Simulation summary

formula  system  theory  remark  Bader charge of O (ground state) [e]  Bader charge of O (with the core hole, counting its charge) [e]
hydroxylated m-HfO₂(1̄11) surface with terminal OH, bridging OH and H₂O coverages of 2.3, 2.3 and 2.3 nm⁻²  surface O atom (bonded to 2 Hf, and to Si of the adsorbate; 1.2 Å below the adsorbate-free surface's top heavy atom) beside reacted Si2Cl6 (split into Cl4Si2 (on O) and 2 × Cl (on Hf)), surface coverage 0.76 nm⁻²  r²SCAN on r²SCAN+rVV10 geometries  other products may be lower  -1.52  -0.90